Calculated properties

r2SCAN+D4 gives the (100) surface of CaAuIn (space group Pnma) (14.6 Å film) a calculated bandgap energy of 0.0 eV.

rMS-RPBEl predicts that tetragonal Ta₂Ru₃ (space group I4/mmm) has a calculated bandgap energy of 0.0 eV.